DFT-HSE06 gives Sn2CaSrTe4 (P2/m, monoclinic) a lattice parameter a of 7.917 Å, a lattice constant b of 4.569 Å, a c lattice constant of 7.975 Å, a ρ_calc of 5.339 g/cm3, a ⟨d_NN⟩ of 3.213 Å and a mean Sn–neighbor distance (6 nearest neighbors) of 3.216 Å.
DFT-PBEsol gives the neutral Ni self-interstitial (Ni_i) in Ni2Hf2Si3 (P2_1/m, monoclinic) (28 atoms per supercell) an electronic DOS in a window of about ±0.4 eV centered on the Fermi energy of 0.402 states/eV per atom.
DFT-PBEsol predicts that the (001) surface plane of Cu6Au5Mn (Immm, orthorhombic) (5.9 Å thick layer) has an electronic DOS in a window of about ±0.2 eV centered on the Fermi energy of 0.414 states/eV per atom and a largest local spin magnetic moment μ_spin of 3.797 Bohr magnetons.
v2-sregTM gives Au4Li3 (Immm) an electronic DOS in a window of about ±0.4 eV centered on the Fermi energy of 0.250 states/eV per atom.
PET-OMat-S (machine-learned potential) gives CuAgCo2 (R3m, rhombohedral) a K_0 of 141 GPa.
DFT-PBEsol gives a neutral O vacancy (VO) (next to 1 Ni and 2 Ti) in Ti2NiO5 (Cmcm, orthorhombic) (48 atoms per supercell) a net spin magnetization integrated over the cell of 10 Bohr magnetons and a largest local spin magnetic moment μ_spin of 1.440 Bohr magnetons.
TM gives a sheet of ZrSnSe4 (C2/m) (1 layer) (remark: doubtful) a WF of 5.96 eV.
rev-vdW-DF2 predicts that an As substitutional on Ge (AsGe) (site 2 of 3) in Ni3CuY2Ge4 (P-4m2, tetragonal) (1/12 substitution) has an electronic DOS in a window of about ±0.4 eV centered on the Fermi energy of 0.470 states/eV per atom.